First-principles data

Crystal	Symmetry	Case	Theory	Result
tetragonal Zr4N3	I4/mmm	-	DFT-r2SCAN	bulk modulus B0 217 GPa
orthorhombic ordered Cd0.5Zn0.5Sb	P212121	temperature: 600, bands: hse06, carriers: electrons, doping: 19	AMSET without the carriers' screening of phonons (r2SCAN's bands fitted to HSE06's, with spin-orbit coupling)	intrinsic electron–polar-phonon scattering rate at 600 K 29.8 per ps; Seebeck coefficient calculated with AMSET at 600 K and an electron concentration of 10¹⁹ cm⁻³ -325 μV K⁻¹
trigonal Hf3TeSe5	P31m	-	r2SCAN+rVV10, without spin-orbit coupling, over all directions	average electron effective mass 0.50 m_0
cubic Y2Zr2O7 (yttrium zirconate)	Fd-3m	-	DD-r2SCANH with spin-orbit coupling	calculated band-gap energy 5.33 eV